First-principles data

RPBE run on P diffusion along the coincidence interface of Rh(111) with β-Si3N4(0001), 25:3 surface unit cells, twist angle 30°, in-plane strain in Si3N4 of 2% and 2% (remark: the same calculation in r2SCAN missed its lab check; an idealized interface) finished: E_m of the P–vacancy complex on Rh sites, ∥ [-101] = 1.67 eV, E_m of the P–vacancy complex on Rh sites, ∥ [1-21] = 1.67 eV, phosphorus interstitial or interstitialcy migration barrier in the [-101] direction = 0.84 eV, phosphorus interstitial or interstitialcy migration barrier in the [1-21] direction = 0.84 eV
TASK on r2SCAN geometries run on P-4m2 InAlP2 with 3.4×10²⁰ Sn atoms/cm³ occupying 3.12% of the Al positions, ordered alloy, periodically repeated neutral dopants, lattice constants fixed at the undoped r2SCAN values, no SOC (remark: not checked against measurements) finished: projection of the CBM state onto Sn = 1.3 %, energy of the minority-spin conduction band edge relative to the majority-spin edge = 0.010 eV
HISS run on MgO (Fm-3m, #225), carbon-on-oxygen substitution, μ_tot(q = +2) = 2 μB, μ_tot(q = +1) = 3 μB (remark: one charge is never the lowest (negative U); a lower electronic state was found; one vibration describes it poorly; such values missed their lab check) finished: effective phonon frequency ħΩ for charge state +2 in the +2/+1 configuration coordinate diagram = 126 meV, Huang–Rhys factor S for relaxation in charge state +1 from the geometry of charge state +2 = 100, effective phonon frequency ħΩ for charge state +1 in the +2/+1 configuration coordinate diagram = 49 meV
HISS run on interstitial O near the interface of Hf0.5Zr0.5O2/SiO2 on Si(001), 1.5 Å into the amorphous SiO2 from interface 2, the first interface of SiO2 with Hf0.5Zr0.5O2, bonded to 1 O + 1 Si at charge 0, bonded to 2 Si at charge -2 (remark: one site in one model; shallow levels aren't counted) finished: stable charge q for E_V ≤ E_F ≤ E_C of Si = -2 e